{"formula": "CaGe2", "sg": "I4/mmm", "xc": "revTPSS", "density of states within about 0.2 eV of the Fermi energy [states/eV per atom]": 0.426, "average Fermi velocity [10⁵ m/s]": 8.680, "ΔE relative to R3̄m [meV per atom]": 138.7}
{"formula": "ZrPtS₂Se₂", "sg": "P2/m", "xc": "PBE+D3(BJ)", "remark": "without LO-TO splitting", "highest Γ-point phonon frequency [cm⁻¹]": 311}